crystal  symmetry  system  theory  result
Cd₂ZnSe₃  No. 156  +1.5% biaxial strain in the (11-20) plane  Stillinger-Weber (force field)  strain energy 3.947 meV atom⁻¹; mean in-plane normal stress in the tension-positive convention 1.613 GPa
YbSi  No. 63  +1.6% uniaxial strain along [100]  DFT (PBEsol)  lowest zone-center optical phonon frequency (negative if imaginary) 82.14 cm-1